HSE06 hybrid DFT gives C on N's site in wurtzite AlN (space group P63mc) (charge +1, spin 1, about C1 symmetry, nucleus: N with 4 Al at 1.87 to 1.90 Å, 3.05 Å from the atom with the most spin) a p-projected spin magnetization within the atom's PAW sphere of 0.043 electrons.

r2SCAN meta-GGA predicts that Bi on Si's site next to interstitial F in diamond cubic Si (space group Fd-3m) (charge 0) (remark: such values missed their lab check; one k-point can split like atoms by about 0.3 eV; the frozen core may make Si's shifts 10 to 20% too large) has an initial-state Si 2p core-level binding-energy shift relative to the perfect crystal, averaged over 3 atoms 5.9 Å from the defect center of -0.19 eV.

HSE06 hybrid DFT predicts that V_O near the interfaces of a HfO2/SiO2 bilayer on Si(110) (2.5 Å past interface 1, in the a-SiO2 film covering the top (110) face of Si, site's bonded neighbours: 2 Si) (remark: one site in one model; not converged with the cell's size; this method missed its lab check) has an effective correlation energy U_eff at charge state +1 of -3.31 eV.

B3LYP-D4/C-PCM predicts that the first transition state in the aqueous cleavage of the Si-O bond of Si(OH)3-OSiF3 (a cluster model of SiO2) by acid hydrolysis with H3O⁺ (3 further explicit waters, etchant at 1 mol/L, associative path; at this point: Si-O forms) has a d(Si–O) for the bond to the leaving group of 1.684 Å, an abs(ν_imag) of 136 cm⁻¹, a length of the forming Si–O bond of 2.355 Å and an angle between the incoming and leaving groups at the reaction center of 178 °.